Simulation summary

Compound  Symmetry  System  Functional  Result
As5CuHgSi3  P1  -  r2SCAN  density 5.49 g/cm³; energy above competing phases 31 meV/atom; cohesive energy 3.34 eV/atom
B2Co3Sc  P6/mmm  -  r2SCAN  density 6.69 g/cm³; energy above competing phases 9 meV/atom; cohesive energy 5.56 eV/atom
Ca2CrO6Re  Fm-3m  -  r2SCAN  net magnetic moment 0.10 μB/atom
CrO6Sr2V  P63mc  -  r2SCAN+U  volume 12.0 Å³/atom
CrF6NaV  P42nm  -  r2SCAN  net magnetic moment 0.00 μB/atom
O4SbYb  P2/c  U: 5, valence: 3  r2SCAN+U, with Yb³⁺ and U = 5 eV  position of the highest filled 4f level by r2SCAN+U -2.9 eV; position of the lowest empty 4f level by r2SCAN+U 3.2 eV
K2AgAsBr6  Fm-3m  -  r2SCAN+rVV10  density 3.97 g/cm³; energy above competing phases 36 meV/atom; cohesive energy 2.74 eV/atom
F4KMn  C2/c  -  r2SCAN  density 3.30 g/cm³; cohesive energy 4.26 eV/atom